According to PBEsol at r2SCAN's lattice, C on Si's site next to S on O's site in α-quartz SiO2 (space group P3221) (charge 0, C1 symmetry) has an average C–O bond length over 3 bonds to the defect C of 1.386 Å.